Task: estimate the HSE result for Ba2ZnAu (P3m1, trigonal).
Answer: computed band gap 0.0 eV

Task: estimate the r²SCAN result for Ca3W2N6 (I4/mmm).
Answer: energy of formation -1.1 eV per atom

Task: estimate the PET-OMat-S (machine-learned potential) result for Na2AgInSe2 (P-6m2, hexagonal).
Answer: lowest optical phonon at the zone centre (negative if imaginary) -41.24 cm⁻¹

Q: What does r²SCAN give for Cu2ZnGeTe4 (I-4) (+1% biaxial strain in the (110) plane, other dimensions held)?
A: The computed band gap is 0.0 eV.